{"compound": "gaseous GeH(OMe)", "system": "name: hydrido(methoxo)germanium", "method": "G0W0@ωB97X-D3(BJ)//ωB97X-D3(BJ)", "EB of occupied level 1 (numbered from the HOMO, degenerate levels grouped) [eV]": 9.4, "EB of occupied level 2 (numbered from the HOMO, degenerate levels grouped) [eV]": 11.1, "EB of occupied level 3 (numbered from the HOMO, degenerate levels grouped) [eV]": 14.3, "EB of occupied level 4 (numbered from the HOMO, degenerate levels grouped) [eV]": 15.4, "EB of occupied level 5 (numbered from the HOMO, degenerate levels grouped) [eV]": 15.6, "EB of occupied level 6 (numbered from the HOMO, degenerate levels grouped) [eV]": 17.7}
{"compound": "gaseous MgCp(OSiMe3)", "system": "name: (cyclopentadienyl)(trimethylsiloxo)magnesium", "method": "G0W0@ωB97X-D3(BJ)//ωB97X-D3(BJ)", "EB of occupied level 1 (numbered from the HOMO, degenerate levels grouped) [eV]": 9.2}
{"compound": "gaseous CaCl", "system": "name: calcium monochloride", "method": "G0W0@ωB97X-D3(BJ)//ωB97X-D3(BJ)", "remark": "not checked against measurements", "EB of occupied level 1 (numbered from the HOMO, degenerate levels grouped) [eV]": 6.3, "EB of occupied level 2 (numbered from the HOMO, degenerate levels grouped) [eV]": 10.7, "EB of occupied level 3 (numbered from the HOMO, degenerate levels grouped) [eV]": 11.4, "EB of occupied level 4 (numbered from the HOMO, degenerate levels grouped) [eV]": 23.0}
{"compound": "gaseous PGMEA", "system": "name: 1-methoxy-2-propyl acetate", "method": "G0W0@ωB97X-D3(BJ)//ωB97X-D3(BJ)", "EB of occupied level 1 (numbered from the HOMO, degenerate levels grouped) [eV]": 10.3, "EB of occupied level 2 (numbered from the HOMO, degenerate levels grouped) [eV]": 10.6, "EB of occupied level 3 (numbered from the HOMO, degenerate levels grouped) [eV]": 11.1, "EB of occupied level 4 (numbered from the HOMO, degenerate levels grouped) [eV]": 12.2, "EB of occupied level 5 (numbered from the HOMO, degenerate levels grouped) [eV]": 12.3, "EB of occupied level 6 (numbered from the HOMO, degenerate levels grouped) [eV]": 12.8}